Calculated properties

DFT-r2SCAN predicts that tetragonal Mn₅Ca₃N₈ (P4̄, #81) has a formation energy of -0.68 eV per atom.

r²SCAN+U predicts that rhombohedral samarium manganite (SmMnO₃) (R3̄, #148) has a formation energy of -2.97 eV per atom.

DFT-PBE gives NaV2H7 (Cmcm) a formation energy of -0.12 eV per atom.

DFT-r2SCAN predicts that monoclinic AgH₂F₄ (P2₁/c, #14) has a formation energy of -1.50 eV per atom.

DFT-r2SCAN gives orthorhombic Pb₂CdRh₃La₃ (Amm2, #38) a formation energy of -0.71 eV per atom.

DFT-r2SCAN gives tetragonal Cu₂BiNaO₄ (P4/nmm, #129) a formation energy of -1.05 eV per atom.

DFT-r2SCAN predicts that trigonal HfTlCsF₆ (P3̄m1, #164) has a formation energy of -3.43 eV per atom.

DFT-r2SCAN predicts that orthorhombic Be₂OsScB₂ (Cmmm, #65) has a formation energy of -0.36 eV per atom.

r²SCAN+rVV10 predicts that Sb2(SO4)3 (C2) has a formation energy of -1.36 eV per atom. Measurements on Sb2(SO4)3 (P21/c) find a formation enthalpy of -574.2 kcal/mol (298 K).

r²SCAN+U gives tetragonal V₂Cs₂F₁₁ (I4/mmm, #139) a formation energy of -3.02 eV per atom.

DFT-r2SCAN predicts that tetragonal Al₂ZnRbP₃ (P4₂/mmc, #131) has a formation energy of -0.62 eV per atom.

r²SCAN+U gives monoclinic VMn₂Mg₃O₆ (C2, #5) a formation energy of -2.52 eV per atom.